Computed values

At the HSE level, InB2N2P [I-4m2] shows a calculated minimum direct band gap of 1.009 eV.

According to GW (G0W0@r2SCAN), K4H2ClBr [P2/m] (at 2 GPa) has a calculated minimum direct band gap of 6.848 eV.

At the HSEsol level, Al3Ga4As3Sb4 [R3m] shows a calculated minimum direct band gap of 0.275 eV.

At the HSE level, In2AlAs2Sb [Imm2] shows a calculated minimum direct band gap of 0.650 eV and a harmonic average of the effective mass of holes over crystal directions of 0.112 mₑ.

According to LDA, Ag2CdGeS4 [I-4] (+2.25% biaxial strain in the (001) plane) has a calculated minimum direct band gap of 0.656 eV. In experiments on unstrained Ag2CdGeS4 (orthorhombic, Pna2_1, Pna21), the band gap is 2.32 eV.

At the HSE level, GeSnS4 [I-4] shows a calculated minimum direct band gap of 3.402 eV and a harmonic average of the effective mass of holes over crystal directions of 0.697 mₑ.

At the MN12-SX level, CaMoSe4 [I41/a] (on the lattice of SrMoSe4) shows a calculated minimum direct band gap of 1.134 eV.

According to HSE, CuYTe2O8 [P-1] (fixed YCuW2O8 cell) (remark: doubtful) has a calculated minimum direct band gap of 1.524 eV.